First-principles data

[r2SCAN+DMFT at 600 K with a fixed double counting, paramagnetic, from the conductivity under 0.5 eV] Fe3CoAl4 in P4/mmm, double counting: fixed, kelvin: 600, wavelength: 633: plasma energy of the conductivity under 0.5 eV by DMFT = 3.97 eV
[r2SCAN+DMFT at 600 K with a U on the anions, paramagnetic, from the conductivity under 0.5 eV] 2H-VSe2, double counting: following, kelvin: 600, wavelength: 633 (remark: as a metal, which may be false): plasma energy of the conductivity under 0.5 eV by DMFT = 1.76 eV